First-principles data

Crystal	Space group	System	Functional	Remark	Result
As2 Ba4 Br1 H1	R-3m	(0001) biaxial strain, ε = +3%	DFT (PBEsol)	-	elastic strain energy 5.465 meV/atom; average of the two in-plane principal stresses (tension taken as positive) 0.892 GPa
Cd1 Hg1 Se3 Zn1	Cc	-	r²SCAN+SOC	doubtful: it includes the strain energy of another functional's geometry	mixing enthalpy with respect to Cc HgZn2Se3 and Cc HgCd2Se3 2.204 meV/atom
La2Fe2Al2C	C2/m	+0.8% biaxial strain in the (001) plane	HSE06 hybrid DFT	without LO-TO splitting	highest optical phonon frequency at Γ 804 cm^-1
Cd2 Pb1 S2 Se1	P1	-	r2SCAN meta-GGA	without LO-TO splitting	highest optical phonon frequency at Γ 264 cm^-1
Pb1 Rh2 Sn3	Fmm2	at a pressure of 12 GPa	r²SCAN+SOC	-	near-Fermi-level density of states (DOS, window half-width ≈ 0.2 eV) 0.352 states/eV per atom
Al1 Sc1 Zn2	P4/mmm	in the ScZn2Ga lattice	HSE06 hybrid DFT	-	near-Fermi-level density of states (DOS, window half-width ≈ 0.2 eV) 0.504 states/eV per atom; avg. Fermi velocity vF 6.484 10⁵ m/s
beta-niobium subnitride	-	-	PET-OMat-S (machine-learned potential)	-	volume 14 Å³ per atom
Ba5 O1 Sb2 Te1	P4/mmm	-	DD-RSH-CAM+SOC	-	theoretical minimum vertical band gap 1.047 eV
Cu1 Hf2	P4/mmm	-	HSE06 hybrid DFT	doubtful: it includes the strain energy of another functional's geometry	formation energy 0.0 eV atom⁻¹
As2 B1 Ga1	P-4m2	at a pressure of 9 GPa	PBE0-1/3	-	theoretical VBM–CBM gap 2.2 eV
Au2 Sb1 Sn1	R-3m	(11-20) biaxial strain, ε = -0.75%	HSE06 hybrid DFT	-	theoretical VBM–CBM gap 0.0 eV
I6 Rb2 Se1	Fm-3m	-	HSE06 hybrid DFT	-	theoretical VBM–CBM gap 1.6 eV
spinel copper(II) gallate	Fd-3m	-	r2SCAN meta-GGA	without LO-TO splitting	highest optical phonon frequency at Γ 683 cm^-1
Ga1 Ni8	I4/mmm	-	r2SCAN meta-GGA	-	lowest zone-centre optic mode frequency (negative when imaginary) 163.3 cm^-1
ordered Ga0.5In0.5S	R3m	-	PET-OMAD-S (machine-learned potential)	-	lowest zone-centre optic mode frequency (negative when imaginary) 57.55 cm^-1
S3 Se1 Sr6 Te2	C2	-	r2SCAN meta-GGA	-	ρ 4.207 g/cc; average nearest-neighbour interatomic distance 3.054 angstrom; a-axis length 7.742 angstrom; unit-cell parameter b 13.41 angstrom; unit cell dimension c 7.697 angstrom; angle β between the conventional lattice vectors a and c 109.1 °
Nb1 Ru2	I4/mmm	-	PET-OMat-S (machine-learned potential)	-	stiffness matrix element C44 58.53 GPa; Poisson's ratio (Voigt–Reuss–Hill average) 0.365; longitudinal sound velocity vl (polycrystalline) 5.550 km/s; S-wave velocity of the polycrystalline material 2.562 km/s; elastic Debye temperature θD 345.0 K
Al2 Ca3 Se6	R3	-	r2SCAN meta-GGA	-	ρ 3.434 g/cc; average nearest-neighbour interatomic distance 2.502 angstrom; a-axis length 7.340 angstrom; unit cell dimension c 20.14 angstrom; average distance from the Se site to its first coordination shell 2.507 angstrom
Ag1 Ni2 Ta1	I4/mmm	-	DFT (PBEsol)	-	stiffness matrix element C13 206.6 GPa; stiffness matrix element C33 228.6 GPa; stiffness matrix element C44 117.8 GPa; Poisson's ratio (Voigt–Reuss–Hill average) 0.391; longitudinal sound velocity vl (polycrystalline) 4.722 km/s; S-wave velocity of the polycrystalline material 1.995 km/s
WNi3	Pm-3m	-	HSE06 hybrid DFT	-	volume 12 Å³ per atom
Cl6 K1 V1	R-3	-	DFT-LDA	-	Hill shear modulus 10.31 GPa; Young's modulus E in the Hill approximation 27.36 GPa; stiffness matrix element C11 38.73 GPa; stiffness matrix element C12 19.00 GPa; stiffness matrix element C13 18.43 GPa
In1 S3 Sb1	C2/m	-	rVV10	without LO-TO splitting	highest optical phonon frequency at Γ 296 cm^-1
half-Heusler ZrIrAs	F-43m	-	DFT (PBEsol)	doubtful: two programs disagree under PBEsol	theoretical VBM–CBM gap 0.5 eV
Bi1 Cl6 In1	P312	-	r²SCAN+D3(BJ)	-	harmonic mean of the directional hole effective masses 2.578 m0